{"formula": "elementary step CH3CH(CH3)OH* + * → CH3C(CH3)OH* + H* on Mo(110)", "xc": "rev-vdW-DF2", "remark": "not checked against measurements", "reaction energy relative to isolated adsorbed species, without coadsorbate interactions [eV]": -0.20}
{"formula": "Me-amd* + NH3* → HMe-amd* + NH2* on the Ru(10-11) surface", "case": "HMe-amd: N,N'-dimethylacetamidine, Me-amd: N,N'-dimethylacetamidinate", "xc": "optB88-vdW//rev-vdW-DF2", "remark": "not checked against measurements", "reaction energy relative to isolated adsorbed species, without coadsorbate interactions [eV]": 0.02}